With DFT-r2SCAN, we obtain for K2Al2Se3Te (C2) a volume of 31 Å³/atom.